DFT results

At the transition-state theory on r2SCAN+rVV10 level, the reaction H* + H* → H2(g) (recombinative desorption; both atoms leave one Si atom) with both atoms from the first of two neighbouring top atoms that aren't dimerised (SiH-H and SiH-H) on hydrogen-covered silicon (001)-2×1 surface with its in-plane lattice parameter changed by −1.5% (cell cross-section 2.29 nm² parallel to the surface) (remark: this method missed its lab check on barriers; a higher saddle may lie on the way) shows a log10 of k in 1/s for the activated step at a temperature of 400 °C of -1.0, a log10 of k in 1/s for the activated step at a temperature of 600 °C of 2.7, a log10 of k in 1/s for the activated step at a temperature of 800 °C of 5.0 and a log10 of k in 1/s for the activated step at a temperature of 1000 °C of 6.6.
At the transition-state theory on r2SCAN+rVV10 level, the etch step (*O)2SiF2 + HCl(g) + H2O(g) → (*O)SiClF2 + *OH + H2O(g) (HCl breaking the Si-O back bond, with H2O as the proton's relay; once the site has reacted with 1 HF) on amorphous SiO2 slab with an areal density of 4.1 OH per nm² (initial bond lengths at one Si site: Si–F 1.57 and 1.58 Å, Si–O 1.59 and 1.61 Å, cell area 1.45 nm²) (remark: this method missed its lab check on barriers; one patch of a glass that a learned potential made; one site of one small amorphous model; the products lie above the transition state; the surface is metastable, as it has a lower form) shows a common logarithm of the elementary-step rate constant in s⁻¹ at 25 °C, referenced to the adsorbed state of -4.7, a common logarithm of the elementary-step rate constant in s⁻¹ at 250 °C, referenced to the adsorbed state of 2.2 and a common logarithm of the elementary-step rate constant in s⁻¹ at 600 °C, referenced to the adsorbed state of 5.8.